DFT results

Within LMBJ, trigonal LaLiSe2 in P-3m1 (remark: doubtful) is found to have a hole effective mass mh* harmonically averaged over directions of 0.784 m_e.

SnPbSi2O8 in Cmm2 was studied in DFT (LDA), where its hole effective mass mh* harmonically averaged over directions equals 1.636 m_e.

rhombohedral KHI2 in R-3m was studied in DFT-PBEsol, where its hole effective mass mh* harmonically averaged over directions equals 1.048 m_e, its elastic tensor component C11 equals 8.02 GPa, its elastic tensor component C12 equals 6.64 GPa, its elastic tensor component C13 equals 7.78 GPa and its elastic tensor component C33 equals 17.77 GPa.

Within DFT (LDA), hexagonal MgBa2Cl6 in P-62m is found to have a hole effective mass mh* harmonically averaged over directions of 1.259 m_e.

rhombohedral InTlNa2F6 in R3 was studied in DFT (LDA) (remark: doubtful), where its hole effective mass mh* harmonically averaged over directions equals 3.261 m_e.

rhombohedral LaRb3Cl6 in R-3 was studied in HISS (remark: doubtful), where its hole effective mass mh* harmonically averaged over directions equals 4.695 m_e.

Within r²SCAN+rVV10, monoclinic BaGe2Br6 in C2/m (remark: doubtful) is found to have a hole effective mass mh* harmonically averaged over directions of 1.353 m_e.

Within DFT-r2SCAN, Zn4SSe2Te in Pmm2 (remark: doubtful) is found to have a hole effective mass mh* harmonically averaged over directions of 0.452 m_e.